a regular Si-Si bond with added H and Cl near the interface of Si4O5N2 on Si(001) (distance from interface 1 into the Si: 1.0 Å) was studied in r²SCAN (remark: one site in one model; the defect moves or rebonds away from this site; not checked against measurements), where its energy to remove the bound H and Cl as free atoms at constant charge 0 equals 4.96 eV, its binding energy (positive if bound) relative to a free H atom and a free Cl atom (Fermi level at the VBM of Si) equals 4.96 eV, its binding energy (positive if bound) relative to a free H atom and a free Cl atom (Fermi level at mid-gap of Si) equals 4.96 eV and its binding energy (positive if bound) relative to a free H atom and a free Cl atom (Fermi level at the CBM of Si) equals 4.96 eV.